Calculated properties

Task: estimate the r2SCAN-D4/SMD//B3LYP-D4 result for aqueous cleavage of the Hf-O bond in Hf(OH)3-OZr(OH)3 (cluster model of doped or mixed HfO2) by HF with H3O⁺ (3 further explicit waters, etchant at 1 mol/L, its parts already together, a path on which the metal first binds the new group) (remark: this method missed its lab check; the metal has fewer neighbors than in many solids, so may react far more easily than its film; the metal may hold too few waters; ωB97M-V's barriers on metals are below measured ones; forms with a further bridge, which can be much lower, were left out).
Answer: effective activation Gibbs energy at 25 °C (maximum rise above the lowest preceding minimum, reactants included) 53.9 kJ mol⁻¹ and log10 of the pseudo-first-order Eyring rate constant per bond in s⁻¹ at 25 °C and 1 mol/L preassociated etchant 3.4

Q: What does DFT-LDA give for polar orthorhombic (Pca21) HfO2 with C on 1.56% of the anion sites and compensating vacancies on 1.56% of the O sites (stress-free, Hf32CO62 cell, single domain, axis 1 the long one and 3 along the polarization as counted from fluorite) (remark: not checked against measurements)?
A: The 33 component of the piezoelectric strain tensor d is -1.8 pm/V, the 31 component of the piezoelectric strain tensor d is -1.4 pm/V, the 32 component of the piezoelectric strain tensor d is -1.5 pm/V, the 15 component of the piezoelectric strain tensor d is -1.0 pm/V, the 24 component of the piezoelectric strain tensor d is 9.3 pm/V and the effective thin-film piezoelectric constant d33,f, clamped in plane, along c is -2.73 pm/V.

Q: What does HSE give for the Pb_{Ge} defect in Ge4SeS3 [P-1] (an ordered alloy, on the 2i site with 3 S neighbours at a mean 2.44 Å, with the pure elements as reservoirs) (remark: not checked against measurements)?
A: The E_form (EF at midgap) is -0.55 eV, the lowest-formation-energy charge state at midgap is 0.00 e and the defect formation energy ΔHD,q (q = 0, EF = EV) is -0.55 eV.

Task: estimate the r2SCAN+rVV10 result for a shorted capacitor of polar (Pca21) ZrO2 (111) between Ru(0001) electrodes (6 cation planes thick, hcp Ru strained to fit the film, abrupt single-domain model, polarization counted from cubic fluorite, with 1/2 O removed for each outermost cation at its top interface, polarized away from the top interface, planes counted from the interface that the polarization points away from) (remark: not checked against measurements).
Answer: average cation charge from Bader analysis in cation layer 1 2.40 e, average cation charge from Bader analysis in cation layer 2 2.68 e, average cation charge from Bader analysis in cation layer 3 2.68 e, average cation charge from Bader analysis in cation layer 4 2.68 e, average cation charge from Bader analysis in cation layer 5 2.68 e and average cation charge from Bader analysis in cation layer 6 2.51 e

Task: estimate the CCSD(T)//ωB97X-D3(BJ) result for RuCl4 + N2H4 → Ru(NH2NH)Cl3 + HCl (gas-phase protonolysis) (remark: the same calculation in ωB97M-V missed its lab check on activation energies; a ground state's spin is unsure; its basis overbinds saddles with such heavy atoms, so the barrier is probably too low).
Answer: enthalpy barrier at 298 K with respect to the free reactants on the triplet potential energy surface -73.7 kJ mol⁻¹

Task: estimate the PBEsol on HSE06 geometries result for the S_{O}–Ti_{Hf} pair in monoclinic HfO2 (charge +1, spin 1/2, on the O site with 3 Hf at a mean 2.08 Å, about C1 symmetry) (remark: this charge is never the stable one).
Answer: total net spin on hafnium atoms 0.04 electrons, total net spin on oxygen atoms 0.48 electrons, total net spin on sulfur atoms 0.47 electrons and total net spin on titanium atoms 0.01 electrons

Task: estimate the transition-state theory on r2SCAN+rVV10 result for the reaction SiH2Br2(g) → SiH2Br* + Br* (dissociative adsorption; SiH2Br goes to the Si rest atom and Br to the Si adatom) at an adatom and the nearest rest atom (bare Si and bare Si) on clean (111) surface of silicon in its 2×2 adatom reconstruction (1.54 nm² cell) (remark: this method missed its lab check on barriers; a lower path may exist).
Answer: log₁₀ of the rate of crossing the barrier from the gas, per free site, in s⁻¹, at p = 1 Torr and T = 400 °C 1.8, log₁₀ of the rate of crossing the barrier from the gas, per free site, in s⁻¹, at p = 1 Torr and T = 600 °C 1.8, log₁₀ of the rate of crossing the barrier from the gas, per free site, in s⁻¹, at p = 1 Torr and T = 800 °C 1.8, log₁₀ of the rate of crossing the barrier from the gas, per free site, in s⁻¹, at p = 1 Torr and T = 1000 °C 1.8, lg(k/s⁻¹), adsorbed state → TS, at 400 °C 10.0 and lg(k/s⁻¹), adsorbed state → TS, at 600 °C 10.5

Q: What does PBEsol ΔSCF on r2SCAN+rVV10 geometries give for a W atom (in F5W; bonded to 5 F, and to O of the surface) of the adsorbed product of the step WF6 → WF5* + F* on clean wz-ZnO(10-10) surface (coverage 0.75 per nm²) (remark: not checked against measurements; the product may have lower forms; less sure, as electrons probably drifted into a level that the hole pulls down; less sure for a transition metal in a compound)?
A: The W 4f7/2 core-level shift with respect to W bound to 6 F atoms in gaseous WF6 is -3.94 eV.

Task: estimate the PBEsol at r2SCAN's lattice result for the Be_{Al}–Zr_{Al} pair in AlN (charge +1, C1 symmetry).
Answer: mean separation of the defect's beryllium atom from 3 neighbouring nitrogen atoms 1.709 Å

Q: What does PBE0-D3(BJ)/SMD//B3LYP-D4 with no outer waters give for the aqueous conversion of [B(C2H3O2)2(OH)(H2O)] (tetrahedral, singlet, ligand bound by 2 carboxyl O) to [B(C2H3O2)(C2H4O2)(OH)2] (tetrahedral, singlet, ligand bound by 2 carboxyl O, protonated at carboxyl O) (balanced by liquid water; ligand, in any protonation state: acetate) (remark: not checked against measurements)?
A: The ΔG⦵ at 25 °C is -5.9 kJ mol⁻¹.

Q: What does r2SCAN+rVV10 give for an isolated Nb adatom on Ir(100) (remark: this method missed its lab check on metal adatoms)?
A: The adsorption energy referenced to the isolated gas-phase atom (negative if bound) is -8.176 eV.

Q: What does DFT-LDA give for polar Pca2₁ ZrO2 with cation-site Y and anion-site H fractions of 3.12% and 1.56% respectively (stress-free, one quasi-random Zr31YO63H cell) (remark: not checked against measurements)?
A: The BH is 222 GPa and the shear modulus (Voigt–Reuss–Hill average) is 107 GPa.

Task: estimate the r2SCAN+rVV10 result for wurtzite ZnO with Co on 8.33% of the cation sites (stress-free, one quasi-random Zn44Co4O48 cell, lowest unconstrained path found for polarization reversal in 48 formula units) (remark: not checked against measurements; a structure has almost no gap, so the k-mesh may be too coarse).
Answer: energy barrier to polarisation reversal, ΔEb 66.3 meV per formula unit

Q: What does transition-state theory on ωB97M-V//r2SCAN+rVV10 give for the reaction Ge-H* + InMe3 → Ge-Me* + InHMe2 (ligand's swap with surface hydrogen) on H-passivated Ge(100)-(2×1), each dimer atom bonded to one H (1.28 nm² cell) (remark: not checked against measurements)?
A: The log₁₀ of the rate of crossing the barrier from the gas, per free site, in s⁻¹, at p = 1 Torr and T = 100 °C is -13.0, the log₁₀ of the rate of crossing the barrier from the gas, per free site, in s⁻¹, at p = 1 Torr and T = 200 °C is -10.3, the log₁₀ of the rate of crossing the barrier from the gas, per free site, in s⁻¹, at p = 1 Torr and T = 300 °C is -8.5, the log₁₀ of the rate of crossing the barrier from the gas, per free site, in s⁻¹, at p = 1 Torr and T = 400 °C is -7.2, the lg(k/s⁻¹), adsorbed state → TS, at 100 °C is -7.6 and the lg(k/s⁻¹), adsorbed state → TS, at 200 °C is -3.4.

Q: What does r2SCAN+rVV10//rev-vdW-DF2 give for gaseous GaC13H27O2 in the saturated vapor over solid Ga2(C5H9O2)2(C4H9)4 (C5H9O2 has SMILES [O-]CC1CCCO1, C4H9 has SMILES [CH2-]C(C)C) (molecular crystal, space group P-1, 1 formula unit per primitive cell, hypothetical packing copied from the Al analogue) (remark: the same calculation in rev-vdW-DF2 missed its lab check on differences between like compounds; melting and decomposition are ignored)?
A: The mole fraction at T(P_vap = 1 Torr) is 0.031.

Q: What does r2SCAN+rVV10 give for polar orthorhombic (Pca21) HfO2 with Sc on 12.5% of the cation sites and compensating vacancies on 3.12% of the O sites ((111) film at 0% biaxial strain, one quasi-random Hf28Sc4O62 cell, uniform polarization reversal with the polar and spacer layers swapping roles)?
A: The average anion displacement during polarization switching, measured against the cations is 0.492 Å and the path-averaged Z* per anion is -1.95 e.

Task: estimate the r2SCAN+rVV10 result for the band of the Mo-O stretch of O bonded to Mo (mixed with the Si-O stretch of O bonded to Mo and Si; the higher in wavenumber of 2 such; one mode per cell) at the reacting site after the step O-MoOCl3* + H → O-MoOCl2* + HCl (earlier: MoOCl4 binds at O-H and loses Cl as HCl) on α-cristobalite SiO2(101) with 4.9 single silanols per nm² (1.6 nm² cell) (remark: such values missed their lab check in r2SCAN+rVV10; the product may have lower forms).
Answer: vibrational frequency in the harmonic approximation 1055 cm^-1 and ω_harm (D in place of H) 1055 cm^-1

Q: What does rev-vdW-DF2 give for one H atom in Cu(110) (substitutional site, top surface layer) (H sits at the side of the vacancy, whose formation is included) (remark: metastable, as the impurity lies lower away from the site)?
A: The h_H above the clean-surface top atomic plane is 0.11 Å, the off-centre displacement of the hydrogen atom is 1.92 Å, the distance from the hydrogen atom to its nearest copper neighbor is 1.72 Å, the Bader net atomic charge Q(H) is -0.23 e and the largest atomic displacement in the host lattice is 0.08 Å.

Task: estimate the r²SCAN result for a Ga atom (neighbours O at 1.81, 1.86, 1.88 and 1.98 Å; nearest metal Ga at 2.78 Å; 2.11 Å from the defect) at an O vacancy (charge +2; the missing O was bonded to 1 In and 2 Ga; nearest metals Ga at 2.1 Å, Ga at 2.3 Å, In at 3.2 Å, In at 3.4 Å and Ga at 3.5 Å) in amorphous In-Ga-Zn-O (In:Ga:Zn = 1:2:1) (remark: not checked against measurements; a learned potential made the glass; the structure isn't a minimum in HSE06; includes a lasting rearrangement of the glass; without the cell's charged background, about 0.2 eV higher per unit of positive charge; with the core hole its sign may differ).
Answer: initial-state contribution to the Ga 1s binding energy shift from the average over Ga atoms in the defect-free film 0.53 eV and initial-state Ga 1s core-level shift (CLS) from the same atom's binding energy in the pristine structure 0.58 eV

Q: What does r2SCAN on HSE06 geometries give for the Ga_{Zr}–Ta_{Zr} pair in monoclinic ZrO2 (charge -1, spin 1/2, about C1 symmetry, nucleus: Zr with 7 O at 2.06 to 2.33 Å, 3.27 Å from the atom with the most spin)?
A: The atomic spin population (Voronoi partitioning) is 0.071 electrons.

Task: estimate the PBEsol on r2SCAN geometries result for diffusion of interstitial Cd in Ni2Si [Pnma] (axes b < a < c) (remark: not checked against measurements; the whole cell distorts, so it may depend on the cell's size).
Answer: migration energy along [010] 1.43 eV, activation energy for migration in three dimensions 1.56 eV and solution energy at the highest saddle point, relative to bulk Cd 6.77 eV

Q: What does HSE06 on r2SCAN geometries give for an In atom (bonded to 5 O; to 6 O without the defect; 2.53 Å from the defect) at an O vacancy holding one H (charge -1; as H on metal; the missing O was bonded to 3 In and 1 Zn; nearest metals In at 1.7 Å, Zn at 1.7 Å, In at 2.1 Å, In at 2.5 Å and Ga at 3.6 Å) in amorphous InGaZnO4 (remark: such values missed their lab check, which had only other elements; a learned potential made the glass; it may ionize in a larger cell; metals trap two of the electrons, and in HSE06 such forms are almost never as stable as charge +1)?
A: The ¹¹⁵In NQCC (C_Q) is 155 MHz.

Q: What does HSE give for the Ag_{In} defect in c-In2O3 (charge +1, spin 1/2, on the In site with 6 O at a mean 2.18 Å, about Ci symmetry, nucleus: In with 6 O at 2.11 to 2.22 Å, 3.84 Å from the atom with the most spin, mean of 2 alike)?
A: The quadrupolar coupling constant CQ of ¹¹⁵In is -135 MHz, the η is 0.23 and the atomic spin population (Voronoi partitioning) is 0.000 electrons.

Q: What does r²SCAN give for C_O with added H near the a-Al2O3/a-InGaZnO4 interface (1.2 Å into the amorphous InGaZnO4 from interface 1) (remark: one site in one model; its depth differs with its charge; not checked against measurements)?
A: The H binding energy at fixed charge state q = -1 (free-atom reference, positive = bound) is 3.24 eV.